When intermetallic Ni2Cu3Ag in #38 is calculated with PBEsol, the ΔE_mix vs. I4/mmm NiCu2 and I4/mmm NiAg2 is 37.54 meV atom⁻¹.